Calculations on a N–S defect pair (N_C–S_C) in 4H-SiC (4H polytype, charge 0, spin 1/2, on the hexagonal site of C and the quasi-cubic site of C, about Cs symmetry, nucleus: N with 4 Si at 1.82 to 2.03 Å, part of the defect, 5.2 Å from the atom with the most spin) with PBEsol on HSE06 geometries (remark: probably depends on the cell's size) yield a ¹⁴N isotropic hyperfine coupling constant of 0.52 MHz, a ¹⁴N dipolar HFCC A_dip (A∥ = A_iso + 2A_dip) of 0.24 MHz, a C_Q(¹⁴N) of -0.84 MHz and a net spin within the atom's Voronoi cell of 0.004 electrons.

Calculations on a Zn atom (bonded to 4 O; 2.52 Å from the defect) at an O vacancy holding two H (charge +2; as one H on metal and a hydroxyl; the missing O was bonded to 1 Ga and 3 Zn; nearest metals Ga at 1.7 Å, Zn at 2.1 Å, Zn at 2.3 Å, Zn at 2.9 Å and Ga at 3.4 Å) in a-Ga-Zn-O (cation ratio Ga:Zn = 1:2) with LAK on r2SCAN geometries (remark: such values missed their lab check; a learned potential made the glass) yield a ⁶⁷Zn quadrupolar coupling constant C_Q of 18.1 MHz.

Calculations on cyclo[CCH(O)CH₂CH₂CCHCHCH](ads) on Rh(100) with r2SCAN+rVV10//rev-vdW-DF2 (remark: the same calculation in rev-vdW-DF2 missed its lab check) yield a reaction energy to form it from the gases H₂O, CH₄ and H₂ of 7.35 eV.

With PBEsol ΔSCF on r2SCAN+rVV10 geometries, we obtain for an O atom (bonded to H and C; donating an H bond to O) of intact adsorbed HCOOH on bare (101̄0) facet of hexagonal wurtzite ZnO (surface coverage 0.75 nm⁻²) (remark: at best metastable, as a reacted form is lower) a binding energy E_b of the oxygen 1s level with respect to the vacuum level of the surface without adsorbates (calibrated to one measured line) of 537.92 eV and an O 1s chemical shift referenced to the substrate's own O 1s line of 2.30 eV.

With RPBE at r2SCAN's lattice, we obtain for a Si–Li defect pair (Si_As–Liᵢ) in GaAs (charge 0, C3v symmetry, local vibrational mode: the 2nd highest of 4, shared by the defect's Si and Li, 2-fold degenerate) an ω_harm (64-site cell, 1 k-point) of 380 cm-1.

With r2SCAN+rVV10//rev-vdW-DF2, we obtain for Ni(dmap)2 adsorbed on Al/Ni-terminated NiAl(110) precovered with 1.8 dmap per nm² (1.64 nm² cell, dmap: 1-dimethylamino-2-propoxide) (remark: the same calculation in rev-vdW-DF2 missed its lab check on clean surfaces; the search may have missed a lower arrangement of the layer) an adsorption energy E_ads (negative = bound) of -0.86 eV.

With optB88-vdW//rev-vdW-DF2, we obtain for the reaction CH3C(O)2CHC(CH3)O* + O* → CH3C(O)2CHC(CH2)O* + OH* on Ir(100) (remark: the same calculation in rev-vdW-DF2 missed its lab check) a reaction barrier referenced to the separately adsorbed reactants of 0.87 eV.

Calculations on an Al–Cu defect pair (Al_Hf–Cuᵢ) in monoclinic HfO₂ (charge +2, atom: Al with 6 O at 1.84 to 2.19 Å and 1 Cu at 2.52 Å, part of the defect) with r2SCAN ΔSCF (remark: such values missed their lab check, which had only other elements) yield a ΔE_B(Al 2p) relative to Al_Hf (q = -1) of 0.62 eV, an initial-state contribution to the Al 2p core-level shift relative to substitutional Al on the Hf site in charge state -1 of 0.65 eV and a core-hole screening contribution to the Al 2p binding-energy shift with respect to substitutional Al_Hf with charge -1 of -0.03 eV.

Calculations on an ordered monolayer of the sulfonic acid C12H26O3S (R-SO3H → RSO3* + ½ H2, R = dodecyl) on clean Ag(111) (4.63 molecules/nm², 1 per cell) with rev-vdW-DF2 (remark: this kind of calculation missed its lab check) yield a d_SAM (top uncoated-surface atom to top adsorbate atom, excl. H) of 15.3 Å.

With HISS, we obtain for a Ga–vacancy defect pair (Ga_Hf–V_O) in ordered Hf₀.₅Zr₀.₅O₂ (Pc) (at an O site coordinated by 2 Hf and 1 Zr (mean distance 2.11 Å), magnetic moment 1 μB in charge state -2 and 0 μB in charge state -3) (remark: it has rearranged away from the named sites; such barriers missed their lab check, and real ones can be far lower) a classical thermal barrier for electron capture from the 1D configuration-coordinate model, starting charge state -2 of 0.03 eV and a Marcus-theory energy barrier to electron capture, initial charge -2 of 0.03 eV.

Calculations on AlClI₃* → AlClI₂* + I*, Al/Cu-terminated θ-CuAl₂(101) with optB88-vdW//rev-vdW-DF2 (remark: the same calculation in rev-vdW-DF2 missed its lab check) yield an activation energy (E_a) relative to the adsorbed reactant state of 0.34 eV.

Calculations on an O atom (bonded to 3 In at 2.02 to 2.10 Å) in a-In–Ga–Zn–O with cation ratio In:Ga:Zn = 3:2:1 (sample 7, generated by quenching, no defect introduced) with r2SCAN with semicore states (remark: such values missed their lab check; a learned potential made the glass) yield an oxygen-17 quadrupolar coupling C_Q of 5.35 MHz.

With PBEsol on r2SCAN geometries, we obtain for an extra Ga atom in amorphous HfO2 (charge +2, Fermi level at mid-gap, mean over cells' lowest sites) (remark: not checked against measurements; a learned potential made the glass; charge or spin leaves the guest in some cells) a dissolution energy relative to bulk Ga of 0.49 eV and an E_sol vs. isolated Ga atom of -2.58 eV.

With DD-r2SCAN, we obtain for O-site As (As_O) in bixbyite In₂O₃ (Ia3̄) (net spin moment: 0 μB for charge +3, 1 μB for charge +2, metastable defect configuration for charge +3) (remark: it has rearranged away from the named sites; a lower electronic state was found; one charge is never the lowest (negative U); one vibration describes it poorly; the host also self-traps holes; such barriers missed their lab check, and real ones can be far lower) an E_b,p (classical, CC diagram, q = +2 before capture) of 0.02 eV.

With LAK with a full core hole on r2SCAN geometries, we obtain for an O atom (neighbours Zn at 1.97 Å (which has 4 O), Zn at 1.99 Å (4 O), In at 2.14 Å (6 O), In at 2.21 Å (5 O)) in a-In–Ga–Zn–O with cation ratio In:Ga:Zn = 3:1:2 (sample 5, generated by quenching, no defect introduced, smeared by 1 eV, energy axis anchored to the peak position measured for ZnO) (remark: not checked against measurements; a learned potential made the glass) an O K-edge σ_abs at peak 1 of 2 of 1.21 Mb and an O K-edge absorption cross section at the 2nd of 2 peaks of 0.84 Mb.

Calculations on a C atom (in a molecule with no bond to the surface; bonded to H, O and C) of intact adsorbed benzaldehyde on Ru(0001) fully covered with fcc-site H (surface coverage 0.99 nm⁻²) with RPBE ΔSCF on r2SCAN+rVV10 geometries (remark: not checked against measurements; a charge-transfer final state, so the main line may lie higher) yield a core-level C 1s binding-energy shift (relative to C bonded to H, O and C in gaseous benzaldehyde, after adding the adsorbate-free surface's work function) of -2.40 eV.